First-principles data

With r2SCAN meta-GGA, we obtain for O in an interstitial site at the Si core of the sessile vacancy-type Frank partial in hexagonal SiC (P63mc, hexagonal) (4H polytype, Burgers vector 1/4[0001], line along ⟨11-20⟩, fault plane (0001), lowest core structure found, one defect per 12.3 Å of line) a distance from O to its nearest atom (in the bulk, charge 0) of 1.41 Å, a Löwdin charge of O (in the bulk, charge 0) of -0.57 e and a relaxation volume (in the bulk, charge 0) of 10.0 Å³.